Calculated properties

HNMe2 adsorbed on bare monoclinic HfO2(-111) (adsorbed without dissociation, 0.76/nm²) was studied in RPBE-D3//r2SCAN+rVV10, where its energy of adsorption, negative when adsorption is favorable equals -1.46 eV.

As on the N site (AsN) in beta-Si3N4 (at the N site with 3 Si neighbors (average distance 1.74 Å), spin moment 0 μB in the 0 charge state and 1 μB in the -1 charge state) was studied in r²SCAN (remark: one charge is never the lowest (negative U); from an extrapolated curve; such barriers missed their lab check, and real ones can be far lower), where its height of the crossing point above the initial-state minimum in the configuration coordinate diagram, electron capture at q = 0 equals 0.21 eV, its ΔEb for e⁻ capture (Marcus), initial charge state 0 equals 0.23 eV and its nonradiative hole capture barrier in the Marcus approximation, charge state -1 before capture equals 1.21 eV.

Within ωB97X-D3(BJ), gaseous AuI (name: gold monoiodide) is found to have a ZPE of 0.014 eV and a harmonic wavenumber (ωe) of 219 cm^-1.

H interstitial in an amorphous In-Zn mixed oxide (In:Zn = 1:3 by moles of metal) (-1 charge, hydroxyl H on an O linked to Zn at 2.01, 2.04, 2.07 Å, next O at 1.61 Å from H) was studied in r²SCAN (remark: a learned potential made the glass; this method's wavenumbers just missed their lab check), where its O-H stretching frequency in the harmonic approximation equals 2888 cm^-1, its d_O-H equals 1.007 Å and its Bader atomic charge of H equals 0.63 e.

A C atom (in a molecule with no bond to the surface; bonded to N and 2 C; C-N 1.37 Å, C-C 1.40 to 1.41 Å) of intact adsorbed benzotriazole on OH-terminated α-cristobalite SiO2(101) bearing 4.9 single Si–OH groups per square nanometer (adsorption density 0.61 nm⁻²) was studied in r2SCAN on r2SCAN+rVV10 geometries, where its Bader effective charge of carbon in the ground state equals 0.49 e, its Bader charge on C in the core-hole state, including the charge of the hole equals -0.83 e and its number of electrons gained by the adsorbate on core-hole formation from Bader analysis, which overestimates the charge transfer equals 0.08.

Within ωB97M-V without VV10//ωB97X-D3(BJ), gaseous SiCl2(OH)2 (name: dichlorodihydroxysilane) is found to have a molecular dipole moment of 0.45 D.

Within HSE06 ΔSCF, an In atom (bonded to 4 O at 2.08 to 2.16 Å and 1 F at 2.30 Å; bonded to the added F; 0.6 Å into the amorphous Al2O3 from the interface) at an O vacancy with added F (charge +1; 2.3 Å into the amorphous Al2O3 from the interface) in a stack of Al2O3 on InGaZnO4 (both amorphous) (remark: atoms' shifts narrowly missed their lab check; one small model of the interface; the band offset between the layers probably has the wrong sign) is found to have an indium 3d binding energy minus its average over the interior of the amorphous InGaZnO4 lacking the defect of 0.55 eV.

Within RPBE on r2SCAN+rVV10 geometries, one Ag atom on free-standing pristine monolayer 1T-SnS2 (remark: the same calculation in r2SCAN+rVV10 missed its lab check) is found to have an Eb at the lowest-energy site, relative to the free atom (positive = bound) of 0.91 eV and a transition-state energy for penetration relative to the free atom of 1.74 eV.

Within ωB97M-V/SMD//B3LYP-D4, the oxidation of the SiGe model compound GeH(SiH3)F–H at the Ge–H bond with HO2⁻ in aqueous solution (multistep oxidation in 1 M etchant with 3 extra explicit solvent waters) (remark: this method missed its lab check; probably too high, as this functional overestimates saddles with a long O-O bond; ωB97M-V's barriers for Ge and SiGe are far above those from measured etch rates) is found to have a ΔG‡ at 25 °C (maximum rise in G from the reactants or any prior minimum) of 122.6 kJ/mol, a log10 of the Eyring rate constant per bond (s⁻¹) at 25 °C and 1 M etchant of -8.7 and a dilute-limit log k at 25 °C (k = second-order Eyring rate constant per bond in M⁻¹ s⁻¹) of -5.3.

Pd2B in Pnnm, no. 58 was studied in RPBE + Boltzmann transport (remark: the same calculation in r2SCAN missed its lab check), where its a-axis phonon-limited resistivity at 673 K equals 25.5 micro-ohm cm, its phonon-limited electrical resistivity along b at 673 K equals 19.1 micro-ohm cm, its phonon-limited electrical resistivity along c at 673 K equals 55.5 micro-ohm cm and its ρph,avg at 673 K (average over directions) equals 27.4 micro-ohm cm.

the aqueous cleavage of the Ge-N bond of Ge(OH)3-NHGe(OH)3 (a cluster model of the oxidised surface of a nitride of Ge) by water (3 further explicit waters, in pure water, associative path) was studied in PBE0-D3(BJ)/SMD//B3LYP-D4 (remark: this method missed its lab check), where its ΔG‡ at 25 °C (maximum rise in G from the reactants or any prior minimum) equals 55.7 kJ/mol and its log₁₀(k_TST/s⁻¹) per bond (pure H₂O, 25 °C) equals 3.0.

An ordered monolayer of the sulfonic acid C4H10O3S (R-SO3H → RSO3* + ½ H2, R = butyl) on clean Ru(0001) (coverage 3.97 molecules nm⁻², 1 per surface cell) was studied in rev-vdW-DF2 (remark: this kind of calculation missed its lab check; such tilts were far too large), where its inclination of the molecular tails to the surface normal equals 47 deg.